At the DFT (r2SCAN) level, CaLaCuAg [F$\bar{4}$3m] shows an enthalpy of formation of -0.18 eV/atom.